According to HSE06, an N atom (bonded to 2 Al at 1.90 to 1.96 Å and 2 Ga at 1.92 to 1.95 Å; 2.3 Å from the defect's centre; 5.9 Å into the Al0.25Ga0.75N from the interface at the N face (000-1) of Al0.25Ga0.75N) at interstitial H (charge -1; 4.6 Å into the Al0.25Ga0.75N from the interface at the N face (000-1) of Al0.25Ga0.75N) in a stack of Si₃N₄/Al₀.₂₅Ga₀.₇₅N stack with interfaces on the polar Al₀.₂₅Ga₀.₇₅N faces (remark: one small model of the interface) has an intrinsic-atomic-orbital (IAO) charge of N (ground state) of -0.95 e.
According to HSE06 on r2SCAN geometries, Zn₂SnO₄ (P₄₁₂₂) with Cl replacing 6.25% of the O atoms, i.e. 3.1×10²¹ Cl atoms per cm³ (periodic array of neutral dopants, site beside 3 Zn and 1 Sn, at the undoped r2SCAN lattice, no spin-orbit coupling) (remark: not checked against measurements) has a Fermi level above the conduction band edge (undoped host with as many electrons in rigid bands) of 1.938 eV and a density of states at the Fermi level (undoped host with as many electrons in rigid bands) of 3.4e+21 per eV per cm³.
At the r2SCAN level, an H atom (neighbours Ga at 1.59 Å (which has 3 O), Ga at 1.96 Å (4 O); nearest O at 2.20 and 2.61 Å) at an O vacancy holding one H (charge +1; as H on metal; the missing O was bonded to 3 Ga; nearest metals Ga at 1.8 Å, Ga at 1.9 Å, Ga at 2.2 Å, Ga at 3.6 Å and Ga at 3.8 Å) in amorphous In-Ga-O with In:Ga = 1:5 (remark: such values missed their lab check, which had only other elements; a learned potential made the glass) shows a quadrupole coupling C_Q of ²H of 0.073 MHz and a field-gradient asymmetry η of 0.33.
According to r2SCAN on HSE06 geometries, N on O's site next to N on O's site in theta-Al2O3 in C2/m (charge -1, spin 1/2, on the O site with 3 Al at a mean 1.79 Å and the O site with 3 Al at a mean 1.79 Å, about C2h symmetry, nucleus: N with 3 Al at 1.78 to 1.85 Å, part of the defect and with the most spin, mean of 2 alike) (remark: this charge is never the stable one) has a quadrupole coupling eQVzz/h of ¹⁴N of 2.48 MHz and a net spin on the atom (in its Voronoi cell) of 0.465 electrons.
At the HISS + transition-state theory with a kT/h prefactor level, an O vacancy near the interface of HfO2/SiO2 on Si(110) (0.1 Å into the amorphous HfO2 from interface 2, the first interface of SiO2 with HfO2, total charge +1, reaction: H in the O vacancy → the vacancy + H on a nearby anion) (remark: one path at one site in one model; an end point may not be fully relaxed; not checked against measurements) shows a log10 of the zero-point-corrected forward rate per second (at 125 °C) of -34.5, a log10 of the zero-point-corrected forward rate per second (at 400 °C) of -14.9, a log10 of the zero-point-corrected reverse rate per second (at 125 °C) of -1.3 and a log10 of the zero-point-corrected reverse rate per second (at 400 °C) of 4.7.
According to LDA + Kubo-Greenwood on PBEsol geometries, randomly distributed Pt_Cu substitutional defects in Cu in Fm3̄m, no. 225 (2.9 defects per 100 lattice sites, static lattice, directionally averaged) (remark: spin-orbit coupling, which is left out, would probably raise it) has a residual resistivity of 4.2 μΩ cm and a residual resistivity per defect concentration of 1.5 μΩ cm per % of sites.
At the DD-RSH-CAM level, Li on the Zr site in ordered Hf₀.₅Zr₀.₅O₂ in Cmmm, no. 65 shows a distance from the Li atom to its nearest neighbour, O (charge -3) of 2.15 Å and a displacement of the Li atom from the lattice site (charge -3) of 0.06 Å.
According to r2SCAN, Zn on the In site next to an In vacancy in bixbyite In₂O₃ in Ia3̄, no. 206 (on In bonded to 6 O at 2.18 Å on average and In bonded to 6 O at 2.19 Å on average, magnetization 4 μB per cell at charge +2 and 3 μB per cell at charge +1) (remark: the same atoms are lower as another defect; the spin is unsure; one charge would lose its carrier to a band; the host also self-traps holes; from an extrapolated curve; such barriers missed their lab check, and real ones can be far lower) has a Marcus capture barrier (hole capture at charge +1) of 0.18 eV.